## trigonal Nb2N (P-3m1)
DFT (PBE) results
lowest zone-centre optic mode frequency (negative when imaginary): 149.7 1/cm